Computed values

Q: What does r2SCAN give for Ni2Ir (I4/mmm)?
A: The electronic density of states at the Fermi level N(EF) is 1.01 per eV per atom.